Computed values

We ran r2SCAN+rVV10 on the etch step *GeF + HCl(g) → *GeF-Cl + H (on 1 O) (HCl splitting its H-Cl bond) on fluorinated rutile GeO2(110), with 5.6 terminal F and 5.6 bridging F per nm² (1.07 nm² cell) (remark: sensitive to the slab's thickness) and found that its change in zero-point energy upon adsorption, before reaction is 0.03 eV.
We ran PBEsol ΔSCF on r2SCAN+rVV10 geometries on a surface Hf atom (bonded to 6 O, and to C of the adsorbate; 3.1 Å below the adsorbate-free surface's top heavy atom; one of 2 alike) beside intact adsorbed CH2 on amorphous HfO2 surface with OH at an areal density of 6.7 nm⁻² (coverage 0.84 per nm²) (remark: its lab check passed, but had no case like this; one small patch, and a learned potential made the glass; at best metastable, as a reacted form is lower; a bond of the surface opens; less sure for a transition metal in a compound) and found that its ΔEB(Hf 4f7/2) relative to the substrate line is 0.15 eV.